According to r2SCAN+D3(BJ), a neutral tin antisite on the arsenic site in ordered Cd0.5Zn0.5SnAs2 (No. 82) (40-atom cell) (remark: doubtful) has a net μ_spin per cell of 0.258 μB and a max. atomic spin moment ms of 0.045 μB.
At the r2SCAN+D3(BJ)-ATM level, the neutral zinc vacancy (site 3 of 8) in ordered ZnS0.125Se0.875 (No. 156) (48-atom cell) (remark: doubtful: the moment doesn't fit the electron count, so bands are partly filled on this k-mesh) shows a net μ_spin per cell of 0.687 μB and a max. atomic spin moment ms of 0.092 μB.
At the DFT-r2SCAN level, the neutral indium vacancy in InAsO4 (No. 141) (36-atom cell) (remark: doubtful) shows a net μ_spin per cell of 3 μB.
At the r2SCAN+D3(BJ) level, a neutral sulfur antisite on the silver site in CsMgAgS2 (No. 67) (30-atom cell) shows a net μ_spin per cell of 1 μB and a max. atomic spin moment ms of 0.301 μB.
At the r2SCAN+D3(BJ) level, carbon at the oxygen position (site 3 of 3) in MgLa2TiO6 (No. 14) (1 in 24) shows a net μ_spin per cell of 2 μB and a max. atomic spin moment ms of 1.088 μB.
At the DFT-PBEsol level, Fe substituting for Cu in MnCuGa (P63/mmc) (1 in 12) (remark: doubtful) shows a net μ_spin per cell of 34.64 μB.
At the PBEsol+SOC level, silicon at the molybdenum position in MoO3-II (1 in 8) shows a net μ_spin per cell of 2 μB, a max. atomic spin moment ms of 0.961 μB and a largest orbital moment magnitude on any atom of 0.002 μB.
According to PBEsol+D3(BJ), the neutral chlorine vacancy in SrClBr (No. 129) (24-atom cell) has a net μ_spin per cell of 0.999 μB and a max. atomic spin moment ms of 0.027 μB.
At the BLYP level, nickel at the copper position in chalcopyrite CuInSe2 (25% Ni) shows a net μ_spin per cell of 1.042 μB and a max. atomic spin moment ms of 0.708 μB.
At the r2SCAN+rVV10 level, manganese at the zinc position in Cu2ZnSnS4 (No. 82) (1 in 4) shows a net μ_spin per cell of 5 μB and a max. atomic spin moment ms of 4.248 μB.
According to PBEsol+SOC, Mo substituting for Mg in MgVO3 (Cmcm) (16.7% Mo) has a net μ_spin per cell of 7.995 μB, a max. atomic spin moment ms of 1.828 μB and a largest orbital moment magnitude on any atom of 0.029 μB.
At the mBEEF level, the neutral scandium vacancy (site 1 of 2) in Sc2S3 (No. 15) (30-atom cell) shows a net μ_spin per cell of 2.936 μB and a max. atomic spin moment ms of 0.335 μB.
According to BEEF-vdW, selenium at the nitrogen position (4-fold site) in K2BC3N3 (No. 43) (1 in 12) has a net μ_spin per cell of 1 μB and a max. atomic spin moment ms of 0.360 μB.
At the DFT (LDA) level, rhenium at the mercury position in wurtzite-stannite Cu2HgSiS4 (1 in 4) shows a net μ_spin per cell of 0.999 μB and a max. atomic spin moment ms of 0.487 μB.
At the r2SCAN+rVV10 level, a neutral interstitial hydrogen atom in YScAs2O8 (No. 119) (36-atom cell) shows a net μ_spin per cell of 1 μB and a max. atomic spin moment ms of 0.208 μB.
At the DD-r2SCANH level, F substituting for O (next to 3 Lu) in La2LuScO6 (P-6m2) (1 in 24) shows a net μ_spin per cell of 1 μB and a max. atomic spin moment ms of 0.049 μB.
At the r2SCAN+D3(BJ) level, oxygen at the fluorine position (site 2 of 6) in a sheet of ZnBi2F12 (8.33% O) shows a net μ_spin per cell of 1 μB and a max. atomic spin moment ms of 0.897 μB.
At the DFT-PBEsol level, a neutral Mg interstitial in MgV2O6 (C2/m) (27-atom cell) shows a net μ_spin per cell of 2 μB.
According to MS-B86bl, Pb substituting for Ga (site 1 of 2) in Ga3Al2N5 (Imm2) (1 in 15) has a net μ_spin per cell of 0.925 μB and a max. atomic spin moment ms of 0.159 μB.
According to r2SCAN+D3(BJ), the neutral lanthanum vacancy in LiLa2RuO6 (No. 14) (40-atom cell) (remark: not the ground state) has a net μ_spin per cell of 9 μB and a max. atomic spin moment ms of 1.506 μB.
According to revTPSS, bismuth at the magnesium position in BaMgH4 (No. 63) (1 in 8) has a net μ_spin per cell of 1 μB and a max. atomic spin moment ms of 0.407 μB.
According to DFT-PBEsol, the neutral antimony vacancy (site 1 of 3) in ordered AlP0.4Sb0.6 (No. 160) (70-atom cell) (remark: doubtful: the moment doesn't fit the electron count, so bands are partly filled on this k-mesh) has a net μ_spin per cell of 0.750 μB and a max. atomic spin moment ms of 0.054 μB.
At the DFT-r2SCAN level, a neutral phosphorus interstitial in SrP4 (No. 14) (30-atom cell) shows a net μ_spin per cell of 0.997 μB and a max. atomic spin moment ms of 0.144 μB.
According to MVS, Pd substituting for Al in YAlO3 (Pnma) (12.5% Pd) has a net μ_spin per cell of 1.003 μB and a max. atomic spin moment ms of 0.694 μB.
At the DFT-r2SCAN level, tellurium at the chlorine position (next to 1 Mn) in Fr2MnCl4 (No. 139) (1 in 16) shows a net μ_spin per cell of 1 μB and a max. atomic spin moment ms of 4.528 μB.
At the r2SCAN+rVV10 level, Al substituting for Ge in Ba3NiGe2O8 (P-3m1) (1 in 4) shows a net μ_spin per cell of 5 μB and a max. atomic spin moment ms of 1.962 μB.
According to DFT (LDA), a neutral gallium antisite on the arsenic site (next to 2 Al and 2 Ga) in GaAl5P4As2 (No. 8) (36-atom cell) (remark: doubtful) has a net μ_spin per cell of 0.500 μB and a max. atomic spin moment ms of 0.066 μB.
According to BEEF-vdW, scandium at the hafnium position (next to 3 Al, 12 Mn and 1 Nb) in Hf2NbMn8Al (No. 156) (1 in 6) (remark: doubtful) has a net μ_spin per cell of 4.553 μB.
At the DFT-PBEsol level, the neutral arsenic vacancy (site 4 of 4) in Al3As2Sb (No. 6) (48-atom cell) (remark: doubtful) shows a net μ_spin per cell of 0.250 μB and a max. atomic spin moment ms of 0.030 μB.
At the DFT-HSE06 level, Ga substituting for Hg (site 1 of 2) in Cd5Hg3Te8 (Fmm2) (1 in 6) (remark: doubtful) shows a net μ_spin per cell of 0.250 μB and a max. atomic spin moment ms of 0.061 μB.
At the DFT-PBEsol level, gold at the germanium position (6-fold site) in post-titanite CaGe2O5 (1 in 8) shows a net μ_spin per cell of 1 μB and a max. atomic spin moment ms of 0.350 μB.
According to r2SCAN+rVV10, manganese at the copper position in stannite Cu2HgSnSe4 (1 in 8) (remark: doubtful: the moment doesn't fit the electron count, so bands are partly filled on this k-mesh) has a net μ_spin per cell of 4.463 μB and a max. atomic spin moment ms of 4.349 μB.